DFT results

Calculations on monoclinic Ir$_{10}$NbZr (C2/m) with r²SCAN yield a formation energy of -0.44 eV/atom.
With vdW-DF2, we obtain for monoclinic AsS$_5$Sc$_3$Y$_3$ (Cm) a density of states N(E) averaged over approximately E$_F$ ± 0.4 eV of 0.505 states/eV per atom.